First-principles data

unimolecular decomposition of CH2OH(g) to HOCH(g) and H(g), parent molecule: hydroxymethyl radical | PBE0-D3(BJ)//ωB97X-D3(BJ) (remark: not checked against measurements) | bond dissociation energy at 0 K: 3.67 eV
third intermediate in the aqueous cleavage of the Si-O bond of SiF3-OSiH3 (a cluster model of SiO2) by acid hydrolysis with H3O⁺, 3 further explicit waters, etchant at 1 mol/L, associative path; at this point: adduct | B3LYP-D4/C-PCM | Si-O distance (bond to the leaving group): 1.838 Å
orthorhombic Al2CuIr in Cmme, No. 67, after r2SCAN structural relaxation, unit cell with a < c < b | PBEsol + Boltzmann transport with a constant relaxation time (remark: the same calculation in r2SCAN missed its lab check on Hall coefficients for a constant mean free path; a component's sign depends on the scattering that is assumed; so anisotropic that a polycrystal's value can lie far from the mean) | ordinary weak-field Hall coefficient at 295 K (negative if electron-like) (field along a): 60.1 ×10⁻¹⁰ m³/C | ordinary weak-field Hall coefficient at 295 K (negative if electron-like) (field along b): 31.0 ×10⁻¹⁰ m³/C | ordinary weak-field Hall coefficient at 295 K (negative if electron-like) (field along c): 26.1 ×10⁻¹⁰ m³/C | ordinary weak-field Hall coefficient at 295 K (negative if electron-like) (averaged over directions): 39.1 ×10⁻¹⁰ m³/C
the reaction Mo((CH3)3CN)2(N(CH3)2)2* → Mo((CH3)3CN)2(CH3NCH2)(N(CH3)2)* + H* on Mo(110) precovered with 11.4 Si per nm², 1.75 nm² cell | rev-vdW-DF2 (remark: this method missed its lab check on clean surfaces' barriers; the barrier may be too high, as the path starts above the reactants' lowest state) | energy of the transition state relative to the gas-phase reactant: -1.47 eV | energy of the transition state less that on the clean surface, both relative to the gas: 2.79 eV